Calculated properties

HISS predicts that vacant O site in amorphous In–Ga–Zn oxide (In:Ga:Zn = 5:1:6) (mean over sites, Fermi level at the conduction band minimum, against ½O2) (remark: a learned potential made the glass; not checked against measurements) has a formation energy of the defect in the +2 charge state of 3.80 eV.

r2SCAN+rVV10 predicts that antipolar orthorhombic (Pbca) Hf0.5Zr0.5O2 with Mg on 3.12% of the cation sites and compensating vacancies on 1.56% of the O sites (clamped to the polar phase's (001) plane at +2% biaxial strain, in its own lowest orientation, one quasi-random Zr16Hf15MgO63 cell) has an ECN of O of 3.4 and an average first-shell bond length of O of 2.148 angstrom.

HSE06 gives the hafnium-fluorine pair (Hf$_{In}$–F$_{i}$) in indium gallium zinc oxide (InGaZnO$_4$) (P2/m, No. 10) (with its cations ordered, in its lowest form at each charge) (remark: not checked against measurements) a formation energy change ΔE$_{form}$ of the defect in charge state 0 for a -1.5% hydrostatic change in cell volume of 43 meV, a formation energy change ΔE$_{form}$ of the defect in charge state 0 for a +1.5% hydrostatic change in cell volume of -45 meV, a change in defect formation energy at -2% biaxial strain in the (001) plane for charge state 0 of 202 meV, a change in defect formation energy at +2% biaxial strain in the (001) plane for charge state 0 of -233 meV, a change in defect formation energy at -1% strain under uniaxial stress along [100], charge state 0 of 43 meV and a change in defect formation energy at +1% strain under uniaxial stress along [100], charge state 0 of -40 meV.

PBE0-D3(BJ)//ωB97X-D3(BJ) predicts that gaseous InBr3(SMe2) (name: tribromo(dimethyl sulfide)indium) (remark: not checked against measurements) has an IP_vert of 9.56 eV, an EA_vert of 0.47 eV, an EA_adiab of 1.67 eV and a vertical detachment energy (VDE) of the anion of 2.65 eV.

r2SCAN-D4//ωB97X-D3(BJ) gives gaseous SnH3(SH) (name: trihydrido(sulfanyl)tin) (remark: not checked against measurements) an IP_vert of 9.41 eV, an IE_ad of 9.15 eV, an EA_adiab of 0.46 eV and a vertical detachment energy (VDE) of the anion of 1.71 eV.

LDA gives Ba$_4$Hf$_3$O$_{10}$ (Ruddlesden-Popper) (stress-free, space group I4/mmm, the ideal Ruddlesden-Popper cell's axes a ≤ b) (remark: not checked against measurements; its symmetry isn't settled) a mean octahedron–anion–octahedron bond angle of 179.2 degrees.

r2SCAN+rVV10 gives the reaction Zr(C2H5)* + F* + Zn(C2H5)2(g) → Zr(C2H5)2* + ZnF(C2H5)(g) at a top Zr atom (originally bonded to 6 F) on (100) crystal plane of beta-phase ZrF$_4$, as a surface (1.54 nm² cell) (remark: not checked against measurements) a reaction energy for uptake of the ligand of 1.45 eV.

r2SCAN with semicore states gives an In atom (bonded to 6 O at 2.06 to 2.30 Å) in amorphous indium gallium zinc oxide with an atomic ratio of In:Ga:Zn = 1:1:2 (defect-free, quenched sample 1) (remark: such values missed their lab check, which had only other elements; a learned potential made the glass; the sign means little, as η is near 1) a ¹¹⁵In quadrupolar coupling constant C_Q of 196 MHz.

PBE0-D3(BJ) on r2SCAN+rVV10 geometries predicts that the reaction Si-N + H2O → Si-OH + H-N of one molecule with one Si-N bond in Si$_4$O$_5$N$_2$ in the amorphous state (at one 1.84 Å bond picked for a low transition state and for a low product, with the attacked Si bonded to 3 O and 1 N, and the leaving N to 3 Si at angles of 110° and 142° to the bond) (remark: a learned potential made the glass) has a calculated gamma-point energy gap of the simulation cell before exposure to the molecule of 6.07 eV, a calculated supercell band gap at Γ with the unreacted molecule nearby of 6.25 eV, a calculated electronic gap of the cell at k = 0 in the transition state (TS) of 6.16 eV and a calculated Γ-point electronic gap of the cell in the reaction's final state of 6.42 eV.

r2SCAN+rVV10 predicts that the NH/m-HfO$_2$($\bar{1}$11) adsorption system, fluorinated surface with 18.3 fluorine atoms/nm² (coverage 0.76 per nm², intact) (remark: the surface is metastable, as it has a lower form; a bond of the surface opens) has a Bader charge on the adsorbate (net, positive for electron loss) of -0.31 e, an adsorption-induced vacuum level shift of -0.44 eV and an absolute value of the Hirshfeld magnetic moment on the adsorbate of 0.00 μ_B.

harmonic transition-state theory on optB88-vdW//rev-vdW-DF2 predicts that the formation of MoN(CO)* and H* from Mo(NH)(CO)* on the Mo/N-terminated β-Mo$_2$N(001) slab (remark: the same calculation in rev-vdW-DF2 missed its lab check on barriers) has a log10(k$_1$/s⁻¹), forward step, T = 200 °C of 0.8, a log10(k$_1$/s⁻¹), forward step, T = 300 °C of 3.0, a log10(k$_1$/s⁻¹), forward step, T = 400 °C of 4.6 and a log₁₀(k_−1/s⁻¹), reverse step, per site with θ = 1 for each reacting adsorbate, T = 300 °C of 3.4.

HSE06 ΔSCF on r2SCAN+rVV10 geometries gives a C atom (bonded to H, O and 2 C) of intact adsorbed AlMe2(OiPr) on OH-terminated α-quartz SiO$_2$(0001) with 9.7 OH nm⁻² as geminal silanols (coverage 0.70 per nm²) (remark: not checked against measurements) a C 1s binding energy shift relative to C bonded to H, O and 2 C in gas-phase AlMe2(OiPr) of -0.32 eV.